r2SCAN+rVV10 predicts that CsNdTe2 [R-3m] has an energy separation between the two highest valence bands of 0.00 eV.
r2SCAN+rVV10 predicts that CsCl-type TlBr [Pm-3m] has an energy separation between the two highest valence bands of 0.87 eV.
r²SCAN gives RbBS3 [P2_1/c] an energy separation between the two highest valence bands of 0.06 eV.
r2SCAN+rVV10 gives SrAu2SnSe4 [I222] an energy separation between the two highest valence bands of 1.00 eV.
r²SCAN predicts that Rb2Zn2Si8O19 [C2] has an energy separation between the two highest valence bands of 0.00 eV.
r2SCAN+rVV10 predicts that Ra2TeSe [R-3m] has an energy separation between the two highest valence bands of 0.00 eV.
r²SCAN predicts that Li4CuNBr2 [Immm] has an energy separation between the two highest valence bands of 0.00 eV.
r2SCAN+rVV10 gives KGaCl3 [P2_1/c] an energy separation between the two highest valence bands of 0.00 eV.
r²SCAN predicts that HfNF [R-3m] has an energy separation between the two highest valence bands of 0.97 eV.
r2SCAN+rVV10 gives CsLiPbCl6 [P312] an energy separation between the two highest valence bands of 0.00 eV.
r²SCAN gives YNiSb [F-43m] an energy separation between the two highest valence bands of 0.00 eV.
r2SCAN+rVV10 predicts that C14H14Cl2N2O4 [P-1] has an energy separation between the two highest valence bands of 0.15 eV.
r2SCAN+rVV10 gives C15H11N3O4S [P2_1] an energy separation between the two highest valence bands of 0.00 eV.
r²SCAN predicts that Ra2CaWO6 [Fm-3m] has an energy separation between the two highest valence bands of 0.00 eV.
r²SCAN predicts that KCaPO4 [Pnma] has an energy separation between the two highest valence bands of 0.00 eV.
r²SCAN predicts that K2Mo2O7 [P-1] has an energy separation between the two highest valence bands of 0.01 eV.